| Crystal | Symmetry | System | Functional | Result |
|---|---|---|---|---|
| tetragonal HfZrCoSi2 | I-4m2, No. 119 | - | PBEsol | length of lattice vector a 3.807 Å; c 11.18 Å; D_calc 7.892 g cm⁻³; mean NN distance 2.507 Å; smallest interatomic separation 2.287 Å |
| MnPt2Ag | P4/mmm | - | r2SCAN | length of lattice vector a 2.823 Å; c 7.761 Å |
| Li2BaAs2 | I4/mmm | Ca substituting for Li, 1 in 18 | r2SCAN | length of lattice vector a 4.561 Å; c 10.85 Å; average bond length at the dopant site (4 nearest neighbors) 2.805 Å; relative change in volume per atom 2.343 % |
| monoclinic Ag2SiTe3 | Cc, No. 9 | Br_Te center (site 1 of 3), on 1 of 18 sublattice sites | PBEsol | length of lattice vector a 7.465 Å; lattice constant b 13.29 Å; c 7.515 Å; average bond length at the dopant site (4 nearest neighbors) 3.120 Å; relative change in volume per atom 1.447 % |
| orthorhombic RuPdGaAl | Pmmm, No. 47 | Hg_Ga center, on 1 of 8 sublattice sites | r2SCAN | length of lattice vector a 3.110 Å; lattice constant b 4.228 Å; c 4.229 Å; average bond length at the dopant site (8 nearest neighbors) 2.710 Å; relative change in volume per atom 1.652 % |
| hexagonal Ti2GaN | P6_3/mmc, No. 194 | Cr_Ga center, on 1 of 8 sublattice sites | r2SCAN | length of lattice vector a 2.990 Å; c 13.36 Å; average bond length at the dopant site (12 nearest neighbors) 2.898 Å; relative change in volume per atom 0.324 % |
| orthorhombic Sc3Cu4Ge4 | Immm, No. 71 | Li_Cu center, dopant: Li, 25% | r2SCAN | length of lattice vector a 4.015 Å; lattice constant b 6.526 Å; c 13.35 Å; average bond length at the dopant site (5 nearest neighbors) 2.474 Å; relative change in volume per atom 1.049 % |
| monoclinic HfO2 | - | Y_Hf center, dopant: Y, 25% | PBEsol | length of lattice vector a 5.209 Å; lattice constant b 5.216 Å; c 5.307 Å; average bond length at the dopant site (7 nearest neighbors) 2.266 Å; relative change in volume per atom 5.002 % |